Computed values

Formula, Space group, Case, Method, Remark, Result, observed
Ba4EuGa5Pb, Amm2, -, PBE+U, -, largest single-site spin moment (m_max) 6.770 μ_B, -
NbS4Se4W3, Pm, -, PBE+D3(BJ), -, average volume per atom 18.9 Å³/atom, -
Bi2Te3, R-3m, (0001) plane strained biaxially by +0.8%, LDA, -, wavenumber of the lowest-lying optical phonon at the Brillouin zone centre (negative if imaginary) 43.48 1/cm, -
Pb2S3SeZn2, P3m1, -, r²SCAN, -, theoretical bandgap 0.93 eV, -
Co3PtPd8Ni4, R3m, at 16 GPa, EAM (force field), -, average volume per atom 12.4 Å³/atom, -
Au2GeS3, Cc, -, PBEsol, -, average volume per atom 21.6 Å³/atom, -
Rb2AuCuO4, Amm2, on the lattice of Cs2AuCuO4, PBEsol, doubtful, nearest-neighbor distance averaged over all atoms 2.110 Å, -
As3GaSb2, P3m1, -, PBEsol, -, average volume per atom 28.9 Å³/atom, -
W2Rh3Co3, Amm2, +3% uniaxial strain along [001], PBEsol, -, largest Co–ligand distance in the first coordination shell 2.817 Å; avg. transverse strain εT -0.786 %, -
anatase-type O2Sn, -, -, WC, -, theoretical Eg (direct) 1.865 eV, O2Sn (P42/mnm): band gap = 3.6 eV (bulk)
Co2NiRuSi8, R3m, at a pressure of 2.5 GPa, r²SCAN, -, a-axis lattice constant 3.760 Å; c lattice constant 38.20 Å; volumetric mass density 5.351 g/cm³; nearest-neighbor distance averaged over all atoms 2.285 Å; shortest Ru–neighbor distance in the first coordination shell 2.378 Å; largest Ru–ligand distance in the first coordination shell 2.545 Å, -
GaN3ScY, P3m1, -, RPBE, -, theoretical bandgap 0.91 eV, -